CoCl2(10-14) with one added CoCl2 unit, reaction Co* + 2 Cl* + 2 N2H4(g) → CoCl2(N2H4)2(g) at the added Co atom (originally bonded to 4 Cl), surface area of 1.49 nm² per cell / rev-vdW-DF2//r²SCAN+rVV10 (remark: not checked against measurements; another spin state is close in energy; its electronic state is in doubt) / overall reaction energy, normalized per atom removed: -1.08 eV